Lu at the Ti position (3-fold site) in epsilon-TiO (1 in 18) was studied in HSE06, where its near-Fermi-level density of states (DOS, window half-width ≈ 0.4 eV) equals 0.091 states/eV per atom.

Within r2SCAN, a neutral Ta vacancy (11-fold site) in Ta5AlSi2 in I4/mcm (32-atom cell) is found to have a near-Fermi-level density of states (DOS, window half-width ≈ 0.4 eV) of 0.372 states/eV per atom.

Within HSE06, the neutral O interstitial in La5Ru2Sn in Fmmm (32-atom cell) is found to have a near-Fermi-level density of states (DOS, window half-width ≈ 0.4 eV) of 0.663 states/eV per atom.

CoSn4 in Ccce was studied in N12 (remark: doubtful), where its near-Fermi-level density of states (DOS, window half-width ≈ 0.4 eV) equals 0.452 states/eV per atom.

Within r2SCAN+rVV10, a neutral B vacancy (3-fold site) in CaW2B6 in Immm (27-atom cell) is found to have a near-Fermi-level density of states (DOS, window half-width ≈ 0.4 eV) of 0.297 states/eV per atom.

Within r2SCAN+D3(BJ), a neutral C vacancy (site 2 of 3) in Ti3Nb2Al2C3 in R3m (40-atom cell) is found to have a near-Fermi-level density of states (DOS, window half-width ≈ 0.4 eV) of 0.388 states/eV per atom.

A neutral Sc vacancy in Sc2AgGa2 in P4/mbm (30-atom cell) was studied in HSE06, where its near-Fermi-level density of states (DOS, window half-width ≈ 0.4 eV) equals 0.510 states/eV per atom.

Au at the Rh position in Sr5RhAg2 in P-1 (1 in 4) was studied in r2SCAN+SOC, where its near-Fermi-level density of states (DOS, window half-width ≈ 0.4 eV) equals 0.608 states/eV per atom.

Hf4TaMo3Ge4 in Pm was studied in r2SCAN, where its near-Fermi-level density of states (DOS, window half-width ≈ 0.4 eV) equals 0.326 states/eV per atom and its enthalpy of mixing ΔH_mix from the Pnma end members HfMoGe and HfTaGe equals -23.96 meV atom⁻¹.

Within HSE06, Co substituting for Cu in LaCuO3 in R-3c (1 in 8) is found to have a near-Fermi-level density of states (DOS, window half-width ≈ 0.4 eV) of 0.000 states/eV per atom, a total spin moment per cell of 2 μB and a maximum local spin moment of 1.002 μB.

Within TM, Fe3Co2Pt3Ni4 in Pm is found to have a near-Fermi-level density of states (DOS, window half-width ≈ 0.4 eV) of 0.687 states/eV per atom, a degree of spin polarisation around E_F of -43.18 % and a maximum local spin moment of 2.968 μB.

Within HSE06, Zn at the Mn position (site 2 of 3) in Mn4CrO8 in C2/m (1 in 8) (remark: not the ground state) is found to have a near-Fermi-level density of states (DOS, window half-width ≈ 0.4 eV) of 0.001 states/eV per atom, a total spin moment per cell of 31 μB and a maximum local spin moment of 4.352 μB.

A neutral Al vacancy in RuAl12 in Im-3 (26-atom cell) was studied in HSE06, where its near-Fermi-level density of states (DOS, window half-width ≈ 0.4 eV) equals 0.243 states/eV per atom.

Within HISS, SrCu2SnSb2 in P-3m1 is found to have a near-Fermi-level density of states (DOS, window half-width ≈ 0.4 eV) of 0.076 states/eV per atom.

Within PBEsol, Ag20FeCu11 in I4mm is found to have a near-Fermi-level density of states (DOS, window half-width ≈ 0.4 eV) of 0.367 states/eV per atom, a degree of spin polarisation around E_F of -23.15 % and a maximum local spin moment of 2.832 μB.

A neutral Zr vacancy (site 3 of 4) in ScZr9In2 in P4/mmm (24-atom cell) was studied in r2SCAN, where its near-Fermi-level density of states (DOS, window half-width ≈ 0.4 eV) equals 1.043 states/eV per atom.

Within HSE03, Si at the Al position in MgSc2Ru4Al in P4/mmm (1 in 4) is found to have a near-Fermi-level density of states (DOS, window half-width ≈ 0.4 eV) of 0.737 states/eV per atom.

Pd at the Fe position (next to 2 Fe and 6 Si) in Fe2Si in P-3m1 (1 in 24) was studied in r2SCAN (remark: doubtful), where its near-Fermi-level density of states (DOS, window half-width ≈ 0.4 eV) equals 0.434 states/eV per atom, its degree of spin polarisation around E_F equals 8.02 %, its total spin moment per cell equals 28.3 μB and its maximum local spin moment equals 2.810 μB.

A neutral Cu vacancy (site 3 of 5) in Pt4NiCu11 in Fmmm (32-atom cell) was studied in HSE12s, where its near-Fermi-level density of states (DOS, window half-width ≈ 0.4 eV) equals 0.305 states/eV per atom.

Within HSE06, Y2ZrZn3 in P-3m1 is found to have a near-Fermi-level density of states (DOS, window half-width ≈ 0.4 eV) of 0.687 states/eV per atom.

Neutral Au on the Zn site in Y2AuZn in P4/mmm (32-atom cell) was studied in PBEsol, where its near-Fermi-level density of states (DOS, window half-width ≈ 0.4 eV) equals 0.729 states/eV per atom.

Mn4Pd8MgInBi2 in C2/m was studied in PBEsol, where its near-Fermi-level density of states (DOS, window half-width ≈ 0.4 eV) equals 0.455 states/eV per atom, its degree of spin polarisation around E_F equals -18.55 %, its maximum local spin moment equals 4.030 μB and its enthalpy of mixing ΔH_mix from the R-3m end members Mn2Pd4InBi and Mn2Pd4MgBi equals -1.231 meV atom⁻¹.

Within r2SCAN+D3(BJ)-ATM, Ta4V5WC5 in P3m1 is found to have a near-Fermi-level density of states (DOS, window half-width ≈ 0.4 eV) of 0.405 states/eV per atom.

TaW4MoN6 in P-6m2 was studied in rMS-RPBEl, where its near-Fermi-level density of states (DOS, window half-width ≈ 0.4 eV) equals 0.466 states/eV per atom.